When germanium at the indium position (Ge_In) (10-fold site) in monoclinic Sr3In11 in C2/m, no. 12 (1/22 substitution) is calculated with DFT (PBEsol), the lattice constant a is 12.23 Å, the lattice constant b is 14.07 Å, the lattice constant c is 4.846 Å, the mean distance from the doped site to its 10 nearest neighbours is 3.195 Å and the change in volume per atom is -0.898 %.
We ran r2SCAN meta-GGA on a (110) film of Rh8Pt (about 11 Å thick ({100} on the underlying cubic axes), with Au for the outermost Rh) and found that its work function is 5.29 eV.
When aluminum at the germanium position (Al_Ge) in tetragonal Ti3Ge in I4/mmm, no. 139 (1/9 substitution) is calculated with r2SCAN meta-GGA, the density of states within about 0.4 eV of the Fermi level is 0.983 states/eV per atom.
When a (110) slab of tetragonal CoAgCu4 in P4mm, no. 99 (thickness t = 5.5 Å) is calculated with EAM (force field), the surface energy is 1.43 J/m².
When Na substituting for Zr (13-fold site) in Zr6CoSn2 in P-62m (1 in 18) is calculated with r2SCAN meta-GGA, the density of states within about 0.4 eV of the Fermi level is 0.915 states/eV per atom.
When bromine at the selenium position (Br_Se) (site 2 of 2) in trigonal V2CrS4Se2 in P3m1, no. 156 (1/8 substitution) is calculated with BEEF-vdW (remark: doubtful), the substitution energy is 0.54 eV.
When a (100) slab of orthorhombic YGe in Pnma, no. 62 (thickness t = 3.9 Å) is calculated with DFT (PBEsol), the density of states within about 0.2 eV of the Fermi level is 1.162 states/eV per atom.
When a (101) slab of tetragonal BaBiS2F in P4/nmm, no. 129 (thickness t = 11.8 Å) is calculated with r2SCAN+SOC, the ionization potential is 4.25 eV.
When calcium at the magnesium position (Ca_Mg) in tetragonal BaMgGa in P4/nmm, no. 129 (1/8 substitution) is calculated with DFT (PBEsol), the substitution energy is 0.30 eV.
We ran r2SCAN+D3(BJ) on Cd substituting for Ga (site 2 of 2) in InGaSe2 in Pmm2 (1 in 8) and found that its calculated widest gap near the Fermi level is 0.694 eV and its calculated gap between filled and empty levels is 0.000 eV.
When Ti3GaCN in P-3m1 is calculated with HSE12s, the density of states within about 0.4 eV of the Fermi level is 0.338 states/eV per atom.
When a (010) slab of monoclinic InAlBSb3 in Cm, no. 8 (thickness t = 8.3 Å) is calculated with DFT (PBEsol), the ionization potential is 4.66 eV.